Simulation summary

We ran DFT-r2SCAN on vacancy-assisted diffusion of substitutional magnesium on hafnium sites in polar orthorhombic hafnium oxide (space group Pca2_1, #29) (q = -6) (remark: The guest and the vacancy have formal charges of one sign, so they may repel, and be kept together only by the definition) and found that its migration energy barrier along the [0 0 1] direction is 2.38 eV, its upper bound to the energy barrier for 2D migration in the (0 1 0) plane is 2.42 eV and its Em (3D, upper bound) is 3.56 eV.